First-principles data

[RPBE//r2SCAN+rVV10] AlN(10-10) with adsorbed NH2 (one per top Al) and H (one per top N), reaction N-AlCl2* + H → N-AlCl* + HCl (ligand's removal by a hydrogen atom; following N-H* + AlCl3 → N-AlCl2* + HCl; the grafted Al is bonded to one N and two NH2 of the surface), 0.93 nm² cell (remark: not checked against measurements): activation barrier (from the adsorbed state) = 0.38 eV, transition-state energy (relative to the separated reactants) = 0.51 eV, reverse barrier (from the adsorbed products) = 0.19 eV, overall barrier (largest rise from any state to a later one, desorption included) = 0.51 eV
[RPBE//r2SCAN+rVV10] Si(001)-2x1:F, reaction H2(g) + F* → H* + HF(g) (exchange with a surface group; the two bonds swap partners) at a surface Si atom, 2.36 nm² cell (remark: not checked against measurements): activation barrier (from the adsorbed state) = 2.06 eV, transition-state energy (relative to the separated reactants) = 2.12 eV, reverse barrier (from the adsorbed products) = 1.37 eV, overall barrier (largest rise from any state to a later one, desorption included) = 2.12 eV
[HSE06-D3(BJ)//r2SCAN+rVV10] amorphous SiO2 surface bearing 4.1 OH groups per nm², reaction CoCp(CO)2 → Co(C5H5)(CO)* + CO (CoCp(CO)2 = dicarbonyl(cyclopentadienyl)cobalt), 1.45 nm² cell (remark: r2SCAN+rVV10 missed its lab check on barriers; one patch of a glass that a learned potential made; the slab has a lower form): activation barrier (from the adsorbed state) = 2.04 eV, transition-state energy (relative to the separated reactants) = 1.10 eV
[rev-vdW-DF2//r2SCAN+rVV10] clean TiN (100) facet, reaction [C5H9O2]* + MoCl5 → Cl* + [C5H9O2]MoCl4* at a full inhibitor layer of pivalic acid (bound by tBuCOOH → C5H9O2* + ½ H2; 3.9 per nm²), 1.78 nm² cell (remark: not checked against measurements; from a constrained structure, not a true saddle; the adsorbed precursor is ionized, so this holds only at about one per cell; the reference layer relaxed to a lower form): activation barrier (from the adsorbed state) = 3.97 eV
[r2SCAN+rVV10] amorphous Si3N4 with 4.3 NH2 and 4.3 NH per nm², carrying the product of Mo(PhEt)2 → Mo(PhEt)* + PhEt, reaction Mo(PhEt)* + H2 → Mo(H2)* + PhEt (with further changes of bonds, with the co-reactant's H-H bond parted), 1.16 nm² cell (remark: not checked against measurements; a lower path may exist; its edge-sharing tetrahedra may be unusually reactive; one patch of a glass that a learned potential made; other bonds change too; the precursor's own reaction is doubtful; the saddle covers only part of the step; the slab has a lower form): activation barrier (from the adsorbed state) = 1.59 eV, transition-state energy (relative to the separated reactants) = 1.47 eV
[HSE06-D3(BJ)//r2SCAN+rVV10] clean (001)-oriented Si0.5Ge0.5 surface with a 2×1 surface unit cell, reaction GeH4(g) → GeH3* + H* (dissociative adsorption) at the two atoms of one dimer (bare Si and bare Si), 2.46 nm² cell (remark: r2SCAN+rVV10 missed its lab check on barriers; one random arrangement of the alloy): activation barrier (from the adsorbed state) = 0.33 eV, transition-state energy (relative to the separated reactants) = -0.12 eV, reverse barrier = 2.25 eV
[rev-vdW-DF2//r2SCAN+rVV10] amorphous TiO2 surface bearing 4.1 OH groups per nm², reaction Hf(MeCp)2Me(OMe) → Hf(MeCp)2(OMe)* + Me* (Hf(MeCp)2Me(OMe) = methoxo(methyl)bis(methylcyclopentadienyl)hafnium), 1.46 nm² cell (remark: r2SCAN+rVV10 missed its lab check on barriers; a lower path may exist; one patch of a glass that a learned potential made; the saddle covers only part of the step): activation barrier (from the adsorbed state) = 0.89 eV, transition-state energy (relative to the separated reactants) = -0.43 eV
[RPBE//r2SCAN+rVV10] Mo(110) with its terrace covered by 8.0 F per nm², etch step *MoF4 + *F → MoF5(g) (the Mo is an adatom, and takes F from the terrace), 1.12 nm² cell (remark: not checked against measurements; a higher saddle may lie on the way): activation barrier = 0.47 eV